Computed values

formula & case & method & remark & result \\
\hline
the gas-phase oxidative addition Ir(MeCp) + SiH4 → IrH(MeCp)(SiH3) & - & ωB97X-D3(BJ) & - & Hirshfeld charge on the Ir in the product 0.07 e \\
Sc dopant on the Al sublattice at the (21-30)-plane 180° domain wall in wurtzite AlN & IDB* model, kink interval 2½ cells, step mechanism: kink motion, charge: 0, wall area per defect: 123 Å² & r2SCAN on r2SCAN+rVV10 geometries & not checked against measurements & binding energy to the wall (positive if they attract) 0.073 eV; size of its energy difference between the two domains 0.000 eV \\
bare (0001) face of ruthenium & reaction HfCp(NMe2)3 → C11H22HfN3* + H* (by C-H scission; HfCp(NMe2)3 = (cyclopentadienyl)tris(dimethylamido)hafnium), 1.01 nm² surface unit cell, gas-phase pressure of 10 Pa & transition-state theory on rev-vdW-DF2//r2SCAN+rVV10 & this method missed its lab check on sticking probabilities; crowded by its periodic images & log10 of the net rate per site in s⁻¹, ignoring competing reactions (150 °C) 4.1; log10 of the net rate per site in s⁻¹, ignoring competing reactions (250 °C) 4.1; log10 of the net rate per site in s⁻¹, ignoring competing reactions (350 °C) 4.0; log10 of the net rate per site in s⁻¹, ignoring competing reactions (450 °C) 4.0 \\
michenerite (BiPdTe) & r2SCAN-optimized geometry & HSE06 + Boltzmann transport with a constant mean free path & the same calculation in r2SCAN missed its lab check; without dispersion, so weakly bound layers or chains may lie too far apart; the mean Hall coefficient's sign depends on the scattering that is assumed & ordinary weak-field Hall coefficient at 295 K (negative if electron-like) 2.22 ×10⁻¹⁰ m³/C \\